{"formula": "Sn2SiGeTe6", "sg": "P31m", "xc": "r²SCAN", "remark": "doubtful: it includes the strain energy of another functional's geometry", "formation energy referenced to the P-31m phases of SnSiTe3 and SnGeTe3 [meV/atom]": 0.933}